Calculations on a thin (101)-oriented layer of SnV8 (about 12 Å thick ({310} on the underlying cubic axes)) with DFT-r2SCAN yield a N(E) within ~0.2 eV of E_F of 1.029 states/eV per atom.
With DFT-r2SCAN, we obtain for a (010)-oriented Au6Mg2Pd surface in C2/m, no. 12 (3.9 Å film) a N(E) within ~0.2 eV of E_F of 0.361 states/eV per atom.